When BeCdSi2P4 in I-4 is calculated with r2SCAN, the crystal density is 3.31 g/cm³, the formation energy with respect to competing phases is 48 meV atom⁻¹ and the cohesive energy per atom is 3.79 eV per atom.
When karrooite (MgTi2O5) is calculated with r2SCAN, the crystal density is 3.66 g/cm³, the formation energy with respect to competing phases is -2 meV atom⁻¹ and the cohesive energy per atom is 6.44 eV per atom. When it is measured, the density is 3.66 g/cm³ (theoretical full density).
We ran r2SCAN on ilmenite-type ZnSiO3 in R-3 and found that its crystal density is 5.24 g/cm³, its formation energy with respect to competing phases is 115 meV atom⁻¹ and its cohesive energy per atom is 5.31 eV per atom. In the lab, ZnSiO3 (R-3) shows a density of 5.253 g/cm³ (ilmenite, X-ray density, powder X-ray diffraction).
When AgInTeSe in I212121 is calculated with r2SCAN+rVV10, the crystal density is 5.86 g/cm³, the formation energy with respect to competing phases is 11 meV atom⁻¹ and the cohesive energy per atom is 3.16 eV per atom.
We ran r2SCAN+rVV10 on Ti5In2Sb in I4/mmm and found that its crystal density is 6.77 g/cm³, its formation energy with respect to competing phases is 6 meV atom⁻¹, its cohesive energy per atom is 4.45 eV per atom and its density of states at the Fermi level is 0.79 per eV per atom.
When KMo3S3 in P63/m is calculated with r2SCAN, the crystal density is 4.68 g/cm³, the formation energy with respect to competing phases is -85 meV atom⁻¹ and the cohesive energy per atom is 4.75 eV per atom.
We ran r2SCAN on Co2TaGa in Fm-3m and found that its crystal density is 11.85 g/cm³, its formation energy with respect to competing phases is -111 meV atom⁻¹, its cohesive energy per atom is 5.43 eV per atom and its density of states at the Fermi level is 0.18 per eV per atom.
We ran r2SCAN on Cu3AsO4 in P-3m1 and found that its crystal density is 5.56 g/cm³, its formation energy with respect to competing phases is 108 meV atom⁻¹ and its cohesive energy per atom is 4.01 eV per atom.